First-principles data

Crystal, System, Method, Remark, "Core-level O 1s binding energy (from the vacuum level of the adsorbate-free surface, calibrated to one measured line) [eV]", Core-level O 1s binding-energy shift (relative to the substrate's own line) [eV]
OH-terminated α-cristobalite SiO2(101) bearing 4.9 single Si–OH groups per square nanometer, "surface O atom (bonded to Si, and to Hf of the adsorbate; 0.4 Å below the adsorbate-free surface's top heavy atom) beside the adsorbed product of the step O-Hf(C5H5)(NMe2)(OH)* + H2O → O-Hf(C5H5)(OH)2* + HNMe2 (earlier: HfCp(NMe2)3 binds at O-H and loses NMe2 as HNMe2, then H2O replaces the grafted group's NMe2 with OH, releasing HNMe2), θ = 0.61 nm⁻²", PBEsol ΔSCF on r2SCAN+rVV10 geometries, "its lab check passed, but had no case like this; the product may have lower forms", 536.91, -1.03